DFT results

| Formula | System | Functional | Remark | net growth per cycle (GPC) of Rh at 100 °C [atoms/nm²] |
|---|---|---|---|---|
| Rh growth on Rh(111) by thermal ALD with alternating pulses of Rh(acac)3 and N2O | doses: 10 Pa for 2 s then 100 Pa for 10 s, with 5 s purges, acac: acetylacetonate | a mean-field microkinetic model on rev-vdW-DF2 (worse than guessing on published processes) | this model missed its lab check; the model has no sink for the precursor's carbon, so any that stays limits growth; no growth of Rh, with solid C favoured; that may be false, as this functional puts deposition too far uphill | 0.00 |